Computed values

CoIrTi4 [P3m1] / DFT (r2SCAN) / ρ: 8.17 g/cc / formation energy with respect to competing phases: 79 meV/atom / cohesive energy Ec: 5.56 eV per atom / total DOS at the Fermi energy: 0.72 per eV per atom
Cu2O4Ta [P-1] / DFT (r2SCAN) / ρ: 6.69 g/cc / formation energy with respect to competing phases: 48 meV/atom / cohesive energy Ec: 5.70 eV per atom
MoS2 [P-62c] / evGW0 / calculated Eg: 1.6 eV
alpha-Al4C4Si / DFT (r2SCAN) / ρ: 3.03 g/cc / formation energy with respect to competing phases: 149 meV/atom / cohesive energy Ec: 5.59 eV per atom; vs measured: density 3.03 g/cm³ (hexagonal)
Br4LiTl [P2_1/c] / r2SCAN+rVV10 / shear modulus of elasticity: 8 GPa / Young modulus: 20 GPa
HO2S2Sc3 [P3m1] / r2SCAN+rVV10 / bulk modulus: 137 GPa
KMoNbO6 [P4_1] / hybrid DFT (HSE06) / calculated direct gap Eg^dir: 4.14 eV
WAl2As4 [Pmn21] / r2SCAN+rVV10 / average volume per atom: 21 Å3/atom
HfSe [P-3m1], no spin / r2SCAN+rVV10 / formation energy from the elements: -0.8 eV per atom
Mn3AlAs3 [Cmcm] / r2SCAN+rVV10 / ρ: 5.63 g/cc / formation energy with respect to competing phases: 343 meV/atom / cohesive energy Ec: 3.45 eV per atom / total DOS at the Fermi energy: 0.40 per eV per atom
(11-22)-oriented BiGaO3 surface [P3_1] / DFT (r2SCAN) / surface energy per unit area: 0.8 J/m2
lithium gallium telluride (LiGaTe2) [Pna2_1] / hybrid DFT (HSE06) / net magnetic moment μ: 0.0 μ_B/atom
(10-14)-oriented InNaS2 surface [R-3m] / DFT (r2SCAN) / ionisation energy: 5.6 eV
Fe3Nb5 [P4/mmm] / DFT (r2SCAN) / bulk modulus: 166 GPa
cascandite (CaHO9ScSi3) / G₀W₀@r2SCAN, before the exciton / calculated QP gap Eg (G₀W₀, no e–h interaction): 8.94 eV
NiSe5Zr [Pnma] / r2SCAN+rVV10 / ρ: 5.73 g/cc / formation energy with respect to competing phases: 139 meV/atom / cohesive energy Ec: 4.20 eV per atom / total DOS at the Fermi energy: 0.07 per eV per atom
Ba3B2 [P4/mmm] / DFT (r2SCAN) / net magnetic moment μ: 0.0 μ_B/atom
Al2FeMn [Pmmm] / DFT (r2SCAN) / average volume per atom: 13 Å3/atom
LaGa3O6 [C2], no spin / DFT (r2SCAN) / average volume per atom: 12 Å3/atom
Co2MnO6Zn3 [Pm] / r2SCAN+U / formation energy from the elements: -1.6 eV per atom
N6Ta3Y [P2_1/c] / DFT (r2SCAN) / ρ: 9.69 g/cc / formation energy with respect to competing phases: 10 meV/atom
As4Cl2O12Sr3 [R-3] / r2SCAN+rVV10 / formation energy from the elements: -2.1 eV per atom
B2Mg5 [P-6m2] / DFT (r2SCAN) / formation energy from the elements: -0.1 eV per atom
Ag18Au4Cd16S10Zn11 [P-4m2] / r2SCAN+rVV10 / net magnetic moment μ: 0.0 μ_B/atom
Ir3Pt2P2 [P4/nmm] / r2SCAN+rVV10 / average volume per atom: 15 Å3/atom
MnO3Sr2 [Pca2_1] / hybrid DFT (HSE06) / calculated direct gap Eg^dir: 2.79 eV
VCrGe2 [Amm2] / DFT (r2SCAN) / formation energy from the elements: -0.1 eV per atom
BaPb2Sn4Sr2 [C2/m] / r2SCAN+rVV10 / formation energy from the elements: -0.6 eV per atom
ScC3Bi4 [P3m1] / r2SCAN+rVV10 / formation energy from the elements: -0.1 eV per atom
AlO2Pt3 [P-3m1] / DFT (r2SCAN) / average volume per atom: 12 Å3/atom
B4Cr2TaV3 [I4/m] / DFT (r2SCAN) / bulk modulus: 265 GPa
ZrBe12 [I4/mmm] / DFT (r2SCAN) / shear modulus of elasticity: 137 GPa / Young modulus: 303 GPa